First-principles data

With rev-vdW-DF2, we obtain for the band of the Hf-O stretch of OH bonded to Hf (one mode per cell) at the reacting site after the step O-Hf(NEtMe)(OH)2* + H2O → O-Hf(OH)3* + HNEtMe (earlier: Hf(NEtMe)4 binds at O-H and loses NEtMe as HNEtMe, then H2O replaces the grafted group's NEtMe with OH, releasing HNEtMe (twice)) on α-cristobalite SiO2(101) with 4.9 single silanols per nm² (1.6 nm² cell) (remark: such values missed their lab check in r2SCAN+rVV10; the product may have lower forms) an ω_harm of 681 cm-1.